Simulation summary

With PBEsol, we obtain for NiMnSe2O8 (space group P-3m1) (remark: not the ground state; doubtful) an electron effective mass m* of 2.93 m_0.

With GLLB-SC, we obtain for calcite-type InBO3 (space group R-3c) (+2% uniaxial strain along [1-100], other dimensions held) an electron effective mass m* of 0.45 m_0.

Calculations on BaCaBiBr (space group R-3m) with PBEsol yield an electron effective mass m* of 0.64 m_0.

With r2SCAN, we obtain for ZnAg2GeS2Se2 (space group Fmm2) an electron effective mass m* of 0.11 m_0.

Calculations on barium lithium orthosilicate (space group I-42m) (-1% isotropic strain within the (100) plane) with HSE06 yield an electron effective mass m* of 0.52 m_0.

Calculations on WSnO4 (space group Pnna) (+3% shear strain between [001] and [100]) with r2SCAN yield an electron effective mass m* of 1.52 m_0.

With r2SCAN, we obtain for Ag3AsO3 (space group R3c) an electron effective mass m* of 1.01 m_0.

Calculations on K2PbBr6 (space group I4/m) with LDA yield an electron effective mass m* of 0.25 m_0.

Calculations on silver tetracyanoborate (space group P-43m) with r2SCAN yield an electron effective mass m* of 2.56 m_0.

Calculations on CaCu2SiS3Se (space group Cm) with vdW-DF3-opt1 yield an electron effective mass m* of 0.27 m_0.

With AM05, we obtain for barium hexafluoronickelate(IV) (space group R-3m) (remark: doubtful) an electron effective mass m* of 2.29 m_0.

Calculations on Xe (space group Fm-3m) (at 4 GPa) with r²SCAN+D3(BJ) yield an electron effective mass m* of 0.44 m_0.